At the r2SCAN+rVV10 level, GdHBrCl (P-3m1) shows a lattice strain on going from bulk to free-standing monolayer of 0.0 %, an interlayer distance in the bulk crystal of 6.72 Å and a closest interlayer contact distance of 3.67 Å.

At the r2SCAN+rVV10 level, TiNbSe4 (P2/m) shows a lattice strain on going from bulk to free-standing monolayer of 0.0 %, an interlayer distance in the bulk crystal of 6.18 Å and a closest interlayer contact distance of 3.63 Å.

At the r2SCAN+rVV10 level, SrAl (R-3m) shows a lattice strain on going from bulk to free-standing monolayer of 0.6 %, an interlayer distance in the bulk crystal of 8.40 Å and a closest interlayer contact distance of 4.64 Å.

According to r2SCAN+rVV10, BaSrNiRh (R3m) has a lattice strain on going from bulk to free-standing monolayer of 0.5 %, an interlayer distance in the bulk crystal of 8.15 Å and a closest interlayer contact distance of 4.83 Å.

According to r2SCAN+rVV10, Ba2Ni2Zn (R-3m) has a lattice strain on going from bulk to free-standing monolayer of 0.7 %, an interlayer distance in the bulk crystal of 9.14 Å and a closest interlayer contact distance of 4.06 Å.

At the r2SCAN+rVV10 level, IrV3Te8 (C2/m) shows a lattice strain on going from bulk to free-standing monolayer of -0.9 %, an interlayer distance in the bulk crystal of 6.79 Å and a closest interlayer contact distance of 3.87 Å.

According to r2SCAN+rVV10, AgMnP2S6 (C2) has a lattice strain on going from bulk to free-standing monolayer of 0.0 %, an interlayer distance in the bulk crystal of 6.50 Å and a closest interlayer contact distance of 3.70 Å.

According to r2SCAN+rVV10, NbRhS4 (Pmn21) has a lattice strain on going from bulk to free-standing monolayer of 0.0 %, an interlayer distance in the bulk crystal of 5.86 Å and a closest interlayer contact distance of 3.47 Å.

At the r2SCAN+rVV10 level, BaCaZn (P4/nmm) shows a lattice strain on going from bulk to free-standing monolayer of -0.6 %, an interlayer distance in the bulk crystal of 14.01 Å and a closest interlayer contact distance of 4.74 Å.

According to r2SCAN+rVV10, CaAg2F12 (P-4m2) has a lattice strain on going from bulk to free-standing monolayer of -4.7 %, an interlayer distance in the bulk crystal of 6.34 Å and a closest interlayer contact distance of 2.58 Å.

According to r2SCAN+rVV10, ZnSb2Te (R3m) has a lattice strain on going from bulk to free-standing monolayer of -0.5 %, an interlayer distance in the bulk crystal of 7.99 Å and a closest interlayer contact distance of 3.76 Å.

At the r2SCAN+rVV10 level, Ca2Cu3 (P-3m1) shows a lattice strain on going from bulk to free-standing monolayer of 0.3 %, an interlayer distance in the bulk crystal of 8.01 Å and a closest interlayer contact distance of 4.09 Å.